Simulation summary

With DD-r2SCAN, we obtain for an In_Si-Sn_Si pair in silicon (M_tot = 1 μ_B at q = 0, M_tot = 0 μ_B at q = -1) (remark: the pair isn't bound at some charges; such values missed their lab check) a vertical emission energy if radiative (electron capture at charge 0) of 0.63 eV, a vertical photoionization energy (electron release from charge -1) of 0.89 eV, a vertical emission energy if radiative (hole capture at charge -1) of 0.25 eV and a vertical photoionization energy (hole release from charge 0) of 0.52 eV.
Calculations on Br_O in monoclinic gallium oxide (O site, CN = 3 (Ga), d_avg = 1.91 Å, M = 0 μB (q = +3), 1 μB (q = +2)) with HISS (remark: one charge is never the lowest (negative U); such values missed their lab check) yield a vertical emission energy if radiative (electron capture at charge +3) of 1.26 eV.
With DFT (r2SCAN), we obtain for Tc_C in carbon (Fd-3m, no. 227) (M_tot = 1 μ_B at q = 0, M_tot = 0 μ_B at q = -1) (remark: such energies were too low in their lab check) a vertical emission energy if radiative (electron capture at charge 0) of 1.89 eV, a vertical photoionization energy (electron release from charge -1) of 1.95 eV, a vertical emission energy if radiative (hole capture at charge -1) of 2.41 eV and a vertical photoionization energy (hole release from charge 0) of 2.47 eV.
Calculations on C on O's site in monoclinic ZrO2 (P21/c) (on the O site with 3 Zr neighbours at a mean 2.09 Å, net spin 2 μB at charge +2 and 1 μB at charge +1, in a metastable form at charge +2) with hybrid DFT (HSE06) (remark: one charge is never the lowest (negative U); the host also self-traps holes; such energies were too low in their lab check) yield a vertical emission energy if radiative (hole capture at charge +1) of 1.75 eV and a vertical photoionization energy (hole release from charge +2) of 3.72 eV.
With hybrid DFT (HSE06), we obtain for Al on Si's site next to Si on N's site in β-Si3N4 (P63/m) (on the N site with 3 Si neighbours at a mean 1.73 Å, net spin 1 μB at charge +3 and 0 μB at charge +2, in a metastable form at charge +3) (remark: it has rearranged away from the named sites; one charge is never the lowest (negative U); such energies were too low in their lab check) a vertical emission energy if radiative (electron capture at charge +3) of 4.80 eV and a vertical photoionization energy (hole release from charge +3) of 0.97 eV.
With DFT (r2SCAN), we obtain for Cd on Sn's site in rutile SnO2 (P42/mnm) (net spin 1 μB at charge -1 and 0 μB at charge -2) (remark: such energies were too low in their lab check) a vertical emission energy if radiative (electron capture at charge -1) of 0.36 eV, a vertical photoionization energy (electron release from charge -2) of 1.45 eV, a vertical emission energy if radiative (hole capture at charge -2) of 0.33 eV and a vertical photoionization energy (hole release from charge -1) of 1.41 eV.
Calculations on P_i in gallium phosphide (net magnetization 0 μB (q = +1), 1 μB (q = 0), metastable geometry for q = +1) with HISS (remark: such values missed their lab check) yield a vertical emission energy if radiative (electron capture at charge +1) of 1.67 eV, a vertical photoionization energy (electron release from charge 0) of 2.28 eV, a vertical emission energy if radiative (hole capture at charge 0) of 0.26 eV and a vertical photoionization energy (hole release from charge +1) of 0.87 eV.
Calculations on Ge on Hf's site in HfZrO4 (Pc) (net spin 1 μB at charge +1 and 0 μB at charge 0) with DFT (r2SCAN) (remark: such energies were too low in their lab check) yield a vertical emission energy if radiative (electron capture at charge +1) of 3.22 eV.
Calculations on Cl on O's site in Cu2O (Pn-3m) (net spin 1 μB at charge 0 and 0 μB at charge -1, in a metastable form at charge 0) with DD-r2SCAN (remark: it has rearranged away from the named sites; one charge is never the lowest (negative U); such values missed their lab check) yield a vertical emission energy if radiative (electron capture at charge 0) of 1.19 eV, a vertical photoionization energy (electron release from charge -1) of 1.59 eV, a vertical emission energy if radiative (hole capture at charge -1) of 0.56 eV and a vertical photoionization energy (hole release from charge 0) of 0.96 eV.
Calculations on Y_Zr in zirconium silicate (I41/amd, no. 141) (M_tot = 2 μ_B at q = +1, M_tot = 1 μ_B at q = 0) with HISS (remark: such values missed their lab check) yield a vertical emission energy if radiative (electron capture at charge +1) of 5.30 eV and a vertical photoionization energy (hole release from charge +1) of 2.12 eV.
With DFT (r2SCAN), we obtain for P on Si's site next to a vacancy of C in 4H-SiC (P63mc) (on the quasi-cubic site of C and the quasi-cubic site of Si, net spin 1 μB at charge +2 and 0 μB at charge +1, in a metastable form at charge +1) (remark: such energies were too low in their lab check) a vertical emission energy if radiative (electron capture at charge +2) of 1.53 eV, a vertical photoionization energy (electron release from charge +1) of 2.38 eV, a vertical emission energy if radiative (hole capture at charge +1) of 0.22 eV and a vertical photoionization energy (hole release from charge +2) of 1.08 eV.
Calculations on B_i in α-quartz silica (net magnetization 0 μB (q = +1), 1 μB (q = 0), metastable geometry for q = +1) with DD-r2SCAN (remark: one charge is never the lowest (negative U); such values missed their lab check) yield a vertical emission energy if radiative (electron capture at charge +1) of 2.53 eV, a vertical photoionization energy (electron release from charge 0) of 5.88 eV, a vertical emission energy if radiative (hole capture at charge 0) of 4.71 eV and a vertical photoionization energy (hole release from charge +1) of 8.05 eV.
Calculations on In_P in indium phosphide (M_tot = 0 μ_B at q = +4, M_tot = 1 μ_B at q = +3) with DD-r2SCAN (remark: one charge is never the lowest (negative U); such values missed their lab check) yield a vertical emission energy if radiative (electron capture at charge +4) of 0.64 eV and a vertical photoionization energy (hole release from charge +4) of 0.84 eV.
Calculations on Cu_Ti in antiferrodistortive strontium titanate (M_tot = 2 μ_B at q = -1, M_tot = 1 μ_B at q = -2) with hybrid DFT (HSE06) (remark: depends on the cell's size; may include a distortion of the host itself; such energies were too low in their lab check) yield a vertical emission energy if radiative (electron capture at charge -1) of 1.10 eV, a vertical photoionization energy (electron release from charge -2) of 3.07 eV, a vertical emission energy if radiative (hole capture at charge -2) of 0.29 eV and a vertical photoionization energy (hole release from charge -1) of 2.26 eV.
With DD-r2SCAN, we obtain for As_Al in α-alumina (R-3c, no. 167) (M_tot = 0 μ_B at q = +2, M_tot = 1 μ_B at q = +1) (remark: one charge is never the lowest (negative U); such values missed their lab check) a vertical emission energy if radiative (electron capture at charge +2) of 2.59 eV, a vertical photoionization energy (electron release from charge +1) of 7.09 eV, a vertical emission energy if radiative (hole capture at charge +1) of 3.06 eV and a vertical photoionization energy (hole release from charge +2) of 7.56 eV.
Calculations on Al on Hf's site next to a vacancy of O in monoclinic HfO2 (P21/c) (on the O site with 3 Hf neighbours at a mean 2.08 Å, net spin 1 μB at charge 0 and 0 μB at charge -1, in a metastable form at charge -1) with DD-r2SCAN (remark: such values missed their lab check) yield a vertical emission energy if radiative (electron capture at charge 0) of 0.23 eV and a vertical photoionization energy (electron release from charge -1) of 2.26 eV.
With hybrid DFT (HSE06), we obtain for Sb_B in cubic boron arsenide (M_tot = 0 μ_B at q = +2, M_tot = 1 μ_B at q = +1) (remark: such energies were too low in their lab check) a vertical emission energy if radiative (electron capture at charge +2) of 0.73 eV, a vertical photoionization energy (electron release from charge +1) of 0.89 eV, a vertical emission energy if radiative (hole capture at charge +1) of 0.93 eV and a vertical photoionization energy (hole release from charge +2) of 1.10 eV.
With DFT (r2SCAN), we obtain for a Cu_Zn-Va_Zn pair in zinc oxide (M_tot = 3 μ_B at q = 0, M_tot = 2 μ_B at q = -1) (remark: such energies were too low in their lab check) a vertical emission energy if radiative (electron capture at charge 0) of 0.78 eV and a vertical photoionization energy (hole release from charge 0) of 0.48 eV.
With HISS, we obtain for vanadium at the B position in c-boron nitride (M_tot = 1 μ_B at q = +1, M_tot = 2 μ_B at q = 0) (remark: such values missed their lab check) a vertical emission energy if radiative (electron capture at charge +1) of 4.00 eV, a vertical photoionization energy (electron release from charge 0) of 5.14 eV, a vertical emission energy if radiative (hole capture at charge 0) of 1.51 eV and a vertical photoionization energy (hole release from charge +1) of 2.65 eV.
Calculations on Hf on Y's site in cubic Y2O3 (Ia-3) (on the Y site with 6 O neighbours at a mean 2.28 Å, net spin 0 μB at charge +1 and 1 μB at charge 0, in a metastable form at charge +1) with hybrid DFT (HSE06) (remark: the host also self-traps holes; such energies were too low in their lab check) yield a vertical emission energy if radiative (hole capture at charge 0) of 3.84 eV.
Calculations on Pb_Zn in zinc blende ZnS (M_tot = 1 μ_B at q = +1, M_tot = 0 μ_B at q = 0) with DFT (r2SCAN) (remark: such energies were too low in their lab check) yield a vertical emission energy if radiative (electron capture at charge +1) of 1.62 eV, a vertical photoionization energy (electron release from charge 0) of 2.37 eV, a vertical emission energy if radiative (hole capture at charge 0) of 0.34 eV and a vertical photoionization energy (hole release from charge +1) of 1.09 eV.
Calculations on Ni on Ti's site in anatase TiO2 (I41/amd) (net spin 1 μB at charge -1 and 2 μB at charge -2) with hybrid DFT (HSE06) (remark: a lower electronic state was found; the host also self-traps holes; such energies were too low in their lab check) yield a vertical emission energy if radiative (hole capture at charge -2) of 0.31 eV and a vertical photoionization energy (hole release from charge -1) of 2.79 eV.
Calculations on an In_Ga-Va_Ga pair in gallium nitride (M_tot = 3 μ_B at q = 0, M_tot = 2 μ_B at q = -1) with HISS (remark: the spin is unsure; such values missed their lab check) yield a vertical emission energy if radiative (electron capture at charge 0) of 1.53 eV, a vertical photoionization energy (electron release from charge -1) of 2.96 eV, a vertical emission energy if radiative (hole capture at charge -1) of 1.10 eV and a vertical photoionization energy (hole release from charge 0) of 2.53 eV.
Calculations on a Li_Zn-F_i pair in IGZO (P2/m, no. 10) (no cation disorder, net spin moment per supercell 4 μB in charge state +2 and 3 μB in charge state +1) with HISS (remark: the same atoms are lower as another defect; such values missed their lab check) yield a vertical emission energy if radiative (electron capture at charge +2) of 1.91 eV and a vertical photoionization energy (hole release from charge +2) of 2.13 eV.
With DFT (r2SCAN), we obtain for Al_As in aluminum arsenide (M_tot = 0 μ_B at q = +4, M_tot = 1 μ_B at q = +3) (remark: one charge is never the lowest (negative U); one charge would lose its carrier to a band; such energies were too low in their lab check) a vertical emission energy if radiative (electron capture at charge +4) of 1.43 eV and a vertical photoionization energy (hole release from charge +4) of 0.37 eV.
With hybrid DFT (HSE06), we obtain for Pd_Cd in cadmium telluride (M_tot = 2 μ_B at q = 0, M_tot = 1 μ_B at q = -1) (remark: such energies were too low in their lab check) a vertical emission energy if radiative (electron capture at charge 0) of 0.57 eV, a vertical photoionization energy (electron release from charge -1) of 0.96 eV, a vertical emission energy if radiative (hole capture at charge -1) of 0.56 eV and a vertical photoionization energy (hole release from charge 0) of 0.95 eV.
Calculations on C_O in A-lanthanum oxide (M_tot = 2 μ_B at q = +2, M_tot = 1 μ_B at q = +1) with hybrid DFT (HSE06) (remark: one charge is never the lowest (negative U); such energies were too low in their lab check) yield a vertical emission energy if radiative (electron capture at charge +2) of 1.20 eV and a vertical photoionization energy (electron release from charge +1) of 3.27 eV.
With hybrid DFT (HSE06), we obtain for N_O in rutile germanium dioxide (net magnetization 0 μB (q = +5), 1 μB (q = +4), metastable geometry for q = +5) (remark: it has rearranged away from the named sites; the same atoms are lower as another defect; an unsure charge correction; such energies were too low in their lab check) a vertical emission energy if radiative (electron capture at charge +5) of 2.05 eV and a vertical photoionization energy (hole release from charge +5) of 1.72 eV.
With DFT (r2SCAN), we obtain for Bi on Ga's site in zinc-blende GaAs (F-43m) (net spin 1 μB at charge +1 and 0 μB at charge 0) (remark: such energies were too low in their lab check) a vertical emission energy if radiative (electron capture at charge +1) of 0.32 eV, a vertical photoionization energy (electron release from charge 0) of 0.51 eV, a vertical emission energy if radiative (hole capture at charge 0) of 0.45 eV and a vertical photoionization energy (hole release from charge +1) of 0.64 eV.
Calculations on Mn_Al in rhombohedral lanthanum aluminate (M_tot = 4 μ_B at q = 0, M_tot = 5 μ_B at q = -1) with HISS (remark: such values missed their lab check) yield a vertical emission energy if radiative (electron capture at charge 0) of 0.60 eV, a vertical photoionization energy (electron release from charge -1) of 3.76 eV, a vertical emission energy if radiative (hole capture at charge -1) of 2.40 eV and a vertical photoionization energy (hole release from charge 0) of 5.56 eV.
Calculations on Va_Sc in cubic scandium oxide (Ia-3, no. 206) (Sc site, CN = 6 (O), d_avg = 2.12 Å, M = 0 μB (q = +1), 1 μB (q = 0)) with DD-r2SCAN (remark: the spin is unsure; may be a broken-symmetry spin state; such values missed their lab check) yield a vertical emission energy if radiative (electron capture at charge +1) of 3.85 eV, a vertical photoionization energy (electron release from charge 0) of 6.37 eV, a vertical emission energy if radiative (hole capture at charge 0) of 0.34 eV and a vertical photoionization energy (hole release from charge +1) of 2.86 eV.